According to r²SCAN, La migration by the vacancy mechanism in Ru2Al3 (I4/mmm) (on Ru's site, paired with a vacancy of Ru) has a magnetic moment of the lanthanum atom in the minimum-energy configuration of 0 μ_B, a ΔV_rel (ground state) of 18.3 Å³, a shortest La-Al distance in the lowest-energy state of 2.72 Å and a shortest La-Ru distance in the lowest-energy state of 3.42 Å.

At the r²SCAN level, a substitutional La impurity at the Ti site in pentatitanium trisilicide (P6_3/mcm, hexagonal) (the lowest of the inequivalent sites) shows a La site moment, m(La) of 0 μ_B, a defect relaxation volume of 16.9 Å³, a shortest lanthanum-silicon distance of 2.77 Å and a shortest lanthanum-titanium distance of 3.05 Å.